Simulation summary

Al<sub>2</sub>P<sub>7</sub>Sc<sub>5</sub> in No. 12, (010) plane strained biaxially by -1% / PBEsol / density of states within about 0.4 eV of the Fermi level: 0.169 states/eV per atom / energy relative to the unstrained cell: 2.964 meV/atom / mean in-plane stress, positive in tension: -2.650 GPa
InS<sub>4</sub>Sb in No. 65 / r2SCAN (remark: doubtful) / density of states within about 0.2 eV of the Fermi level: 0.149 states/eV per atom
B1 LaTe / r2SCAN / bulk modulus: 58 GPa [measured: bulk modulus 60.6 GPa]
Al<sub>6</sub>N<sub>8</sub>SnZn in No. 6, -4.5% [010] uniaxial strain / PBE / longest distance from Al to its first shell of neighbours: 1.951 Å / mean transverse strain: 1.025 %
BaO<sub>6</sub>SrTi<sub>2</sub> in No. 38 / PBE / formation energy: -3.13 eV per atom
O<sub>4</sub>SSn, atomically thin sheet, biaxial in-plane strain ε = -0.5% / PBEsol / theoretical band gap: 4.39 eV
GeSi<sub>3</sub> in No. 42 / PBE0 / theoretical band gap: 1.31 eV
AsIn<sub>2</sub>Sb in No. 115 / PBE (remark: doubtful: the k-mesh, or the interpolation on it, may be too coarse) / shear modulus (Hill average): 19.70 GPa / Young's modulus (Hill average): 51.07 GPa / elastic constant C11: 70.24 GPa / elastic constant C12: 23.02 GPa / Poisson's ratio (Hill average): 0.296 / Vickers hardness (empirical estimate): 2.975 GPa